Crystal, Space group, System, Theory, Displacement d_max of the most displaced host atom [Å]
ditungsten boride, I4/mcm, "neutral N interstitial, 24-atom cell", GGA-PBEsol, 0.298
PbSiGe2, R3m, "neutral Ge interstitial, 28-atom cell", GGA-PBE, 2.615
PtPdTe₂, P3̄m1, "neutral N interstitial, 36-atom cell", GGA-PBEsol, 0.686
ordered Hf₀.₅Ti₀.₅Se₂, P3̄m1, "neutral O interstitial, 24-atom cell", r2SCAN+D3(BJ), 1.058